Calculated properties

crystal; system; functional; remark; result
α-quartz SiO2; P_Si–S_O center, charge -1; DFT (r2SCAN); such values missed their lab check; "initial-state O 1s core-level binding energy shift relative to the pristine crystal for an atom 3.6 Å from the defect center -1.28 eV; initial-state O 1s BE shift vs. pristine bulk (one atom at 3.7 Å from the defect center, lower-valued of 2 distinct environments there) -0.99 eV; initial-state ΔE_B(O 1s) w.r.t. perfect crystal (one atom at r = 3.7 Å from defect center, higher-valued of 2 site types at this r) -0.78 eV; initial-state O 1s core-level binding energy shift relative to the pristine crystal for an atom 3.9 Å from the defect center -0.87 eV; initial-state O 1s core-level binding energy shift relative to the pristine crystal for an atom 5.1 Å from the defect center -1.17 eV"
m-HfO2; F_O–H_i center, charge 0, on the O site with 3 Hf at 2.04 to 2.14 Å; DFT (r2SCAN); such values missed their lab check; "initial-state O 1s core-level binding energy shift relative to the pristine crystal for an atom 3.2 Å from the defect center -0.07 eV; initial-state O 1s core-level binding energy shift relative to the pristine crystal for an atom 3.4 Å from the defect center 0.00 eV; initial-state O 1s core-level binding energy shift relative to the pristine crystal for an atom 3.6 Å from the defect center 0.02 eV; initial-state O 1s core-level binding energy shift relative to the pristine crystal for an atom 4.1 Å from the defect center 0.17 eV; initial-state O 1s core-level binding energy shift relative to the pristine crystal for an atom 4.4 Å from the defect center 0.25 eV; initial-state O 1s core-level binding energy shift relative to the pristine crystal for an atom 4.5 Å from the defect center 0.20 eV"